First-principles data

When Pt3NaO4 [Pm-3n] (r2SCAN structure) is calculated with DFT-HSE06, the G/A (ballistic) across (001) is 0.242 ×10¹⁵ S/m², the G/A (ballistic) across (110) is 0.317 ×10¹⁵ S/m² and the G/A (ballistic) across (111) is 0.370 ×10¹⁵ S/m².
We ran DFT-PBEsol on MgPd5P [P4/mmm] (r2SCAN structure) and found that its G/A (ballistic) across (001) is 0.451 ×10¹⁵ S/m², its G/A (ballistic) across (100) is 0.339 ×10¹⁵ S/m², its G/A (ballistic) across (110) is 0.365 ×10¹⁵ S/m², its G/A (ballistic) across (101) is 0.409 ×10¹⁵ S/m² and its G/A (ballistic) across (111) is 0.406 ×10¹⁵ S/m².
We ran DFT-PBEsol on HgPdLa [P-62m] (r2SCAN structure) and found that its G/A (ballistic) across (0001) is 0.532 ×10¹⁵ S/m², its G/A (ballistic) across (10-10) is 0.362 ×10¹⁵ S/m², its G/A (ballistic) across (11-20) is 0.364 ×10¹⁵ S/m² and its G/A (ballistic) across (10-11) is 0.509 ×10¹⁵ S/m².
When Au3Lu [Pmmn] (r2SCAN structure, axes a < c < b) is calculated with r2SCAN with spin–orbit coupling, the G/A (ballistic) across (111) is 0.519 ×10¹⁵ S/m².
When Ru3LaSi2 [P6/mmm] (r2SCAN structure) is calculated with DFT-HSE06, the G/A (ballistic) across (0001) is 0.284 ×10¹⁵ S/m², the G/A (ballistic) across (10-10) is 0.130 ×10¹⁵ S/m², the G/A (ballistic) across (11-20) is 0.128 ×10¹⁵ S/m² and the G/A (ballistic) across (10-11) is 0.266 ×10¹⁵ S/m².
We ran DFT-r2SCAN on HfSb2 [Pnnm] (r2SCAN structure, axes c < a < b) and found that its G/A (ballistic) across (001) is 0.0905 ×10¹⁵ S/m², its G/A (ballistic) across (100) is 0.0674 ×10¹⁵ S/m², its G/A (ballistic) across (010) is 0.105 ×10¹⁵ S/m², its G/A (ballistic) across (110) is 0.0806 ×10¹⁵ S/m², its G/A (ballistic) across (101) is 0.0890 ×10¹⁵ S/m² and its G/A (ballistic) across (011) is 0.0931 ×10¹⁵ S/m².
We ran DFT-r2SCAN on orthorhombic NiTa2Se5 (r2SCAN structure, axes a < b < c) (remark: without dispersion, so weakly bound layers or chains may lie too far apart) and found that its G/A (ballistic) across (111) is 0.124 ×10¹⁵ S/m².
When CaIr2B2 [Fddd] (r2SCAN structure, axes a < b < c) is calculated with DFT-r2SCAN, the G/A (ballistic) across (111) is 0.182 ×10¹⁵ S/m².
We ran LAK on Au2Al [Pnma] (r2SCAN structure, axes b < a < c) and found that its G/A (ballistic) across (111) is 0.543 ×10¹⁵ S/m².
When Sc2Pt3Si2 [Pbam] (r2SCAN structure, axes c < a < b) is calculated with r2SCAN with spin–orbit coupling, the G/A (ballistic) across (001) is 0.178 ×10¹⁵ S/m², the G/A (ballistic) across (100) is 0.0786 ×10¹⁵ S/m², the G/A (ballistic) across (010) is 0.137 ×10¹⁵ S/m², the G/A (ballistic) across (110) is 0.106 ×10¹⁵ S/m², the G/A (ballistic) across (101) is 0.158 ×10¹⁵ S/m² and the G/A (ballistic) across (011) is 0.176 ×10¹⁵ S/m².
When MnP-type PdSi is calculated with DFT-HSE06 (remark: not checked against measurements), the G/A (ballistic) across (001) is 0.455 ×10¹⁵ S/m², the G/A (ballistic) across (100) is 0.613 ×10¹⁵ S/m², the G/A (ballistic) across (010) is 0.505 ×10¹⁵ S/m², the G/A (ballistic) across (110) is 0.550 ×10¹⁵ S/m², the G/A (ballistic) across (101) is 0.582 ×10¹⁵ S/m² and the G/A (ballistic) across (011) is 0.509 ×10¹⁵ S/m².
We ran r2SCAN with spin–orbit coupling on AuNaGe [Imm2] (r2SCAN structure, axes a < b < c) and found that its G/A (ballistic) across (111) is 0.443 ×10¹⁵ S/m².